AuIn2 (Fm-3m), Gd substituting for In, 1 in 16; MS0; spin polarisation near the Fermi level 2.17 %; M_tot per cell 7.474 μ_B; highest spin moment of any atom 6.972 μ_B
ordered In0.375Ga0.625P (Fmm2); HSE06; computed width of the largest electronic gap close to EF 2.083 eV; computed HOMO-LUMO gap 2.083 eV
Bi2Te2Se (P21/m); HSE06; shortest interatomic distance 2.816 Å
RhCoNiAl (I-4m2); r2SCAN; N(E) within ~0.4 eV of EF 0.733 states/eV per atom; spin polarisation near the Fermi level -58.01 %; highest spin moment of any atom 1.845 μ_B
ordered Sn0.5Ge0.5 (P21), (001)-oriented surface, film thickness: 15.1 Å, termination: H; r2SCAN; ionization energy 5.01 eV
Bi3SbSe6 (P21/m); HSE06; computed Eg (direct) 1.247 eV
Y6PAs5 (C2/m), Ba substituting for Y (site 1 of 2), 1 in 18; r2SCAN; a 7.167 Å; unit cell dimension b 12.41 Å; unit-cell parameter c 7.157 Å; mean dopant–neighbour distance over the 6 closest atoms 3.077 Å; ΔV_atom/V_atom 2.461 %
Hf2AlN MAX phase, neutral missing nitrogen atom (v_N), supercell size: 32 atoms, reference: pure elements; r2SCAN (remark: doubtful); defect formation energy 4.66 eV